DFT results

| Crystal | Space group | Method | Shear modulus [GPa] | Young's modulus [GPa] |
|---|---|---|---|---|
| HgGe10 | P6/mmm, hexagonal | r2SCAN+rVV10 | 45 | 109 |
| Mn4AlN5 | R-3m, rhombohedral | r2SCAN | 127 | 316 |
| CuGeSiO5 | P2_1/m, monoclinic | r2SCAN+U+rVV10 | 37 | 91 |
| NbAu2 | I4/mmm, tetragonal | r2SCAN | 48 | 132 |
| Ba2IrO6 | Fm-3m | r2SCAN | 24 | 63 |
| TaNiPd4Au4 | C2/m, monoclinic | r2SCAN | 50 | 138 |
| Ta2NbCdP2S2 | Pmn21 | r2SCAN | 39 | 103 |
| Ba4Cu3O6(O2) | Cmcm, orthorhombic | r2SCAN | 35 | 93 |
| HfMo2O6 | P2_1/c, monoclinic | r2SCAN+U | 97 | 256 |
| Ta2SiC3 | P-3m1 | r2SCAN | 167 | 413 |
| LiZr4Zn7 | P2/m, monoclinic | r2SCAN | 63 | 157 |
| Gd2LuYSi2O10 | P-1, triclinic | r2SCAN | 63 | 165 |